First-principles data

Sc$_2$SbO$_2$ in I4/mmm, tetragonal | GGA-PBEsol | formation energy per atom: -2.66 eV atom⁻¹
InZnAgZr in P4mm, tetragonal | DFT-LDA | volume per atom: 17.6 A^3/atom